gas-phase dissociation Ta(iPr)F4 → TaF4 + iPr
functional: r2SCAN-D4//ωB97X-D3(BJ)
remark: not checked against measurements
bond dissociation energy (BDE) at 0 K: 2.57 eV

the reaction CHNH2* → CHNH* + H* on Co/Si-terminated CoSi(100)
functional: rev-vdW-DF2
remark: this method missed its lab check
forward activation barrier from the adsorbed reactant: 1.08 eV

gaseous CH3CHCHCCH, at 10 Pa with 100 Pa N2 as the bath gas
functional: unimolecular rate theory on CCSD(T)//PBE0-D3(BJ)
remark: the same calculation in ωB97M-V missed its lab check on main-group rates; faster routes may be missing
lg(k_upper / s⁻¹) at 100 °C, one-step unimolecular decomposition, sum over channels: -32.5
lg(k_upper / s⁻¹) at 200 °C, one-step unimolecular decomposition, sum over channels: -22.1
lg(k_upper / s⁻¹) at 300 °C, one-step unimolecular decomposition, sum over channels: -15.3
lg(k_upper / s⁻¹) at 400 °C, one-step unimolecular decomposition, sum over channels: -10.5
temperature at which the upper bound on the total single-step unimolecular decomposition rate constant reaches 0.01 s⁻¹: 700 °C

clean Cu(111) surface, reaction Hf(OtBu)4 → Hf(OtBu)3* + OtBu* (Hf(OtBu)4 = tetrakis(tert-butoxo)hafnium) at a full inhibitor layer of butanethiol (bound by BuSH → C4H9S* + ½ H2; 6.1 per nm²), 1.48 nm² slab cell, gas phase at 10 Pa
functional: transition-state theory on rev-vdW-DF2//r2SCAN+rVV10
remark: not checked against measurements; a higher saddle may lie on the way; a product has no bond to the surface, and might desorb; a surface atom is drawn up, over an unknown barrier; an inhibitor lifts off the surface, over an unknown barrier; an unconfirmed saddle; includes a rearrangement of the surface; the inhibitors move aside, over an unknown barrier; the product can fall back, so it assumes a further step that takes 1 s; with estimated vibrations
log10 of the site-normalised net rate (s⁻¹) at 150 °C, parallel reactions not considered: -37.6
log10 of the site-normalised net rate (s⁻¹) at 250 °C, parallel reactions not considered: -33.4
log10 of the site-normalised net rate (s⁻¹) at 350 °C, parallel reactions not considered: -30.6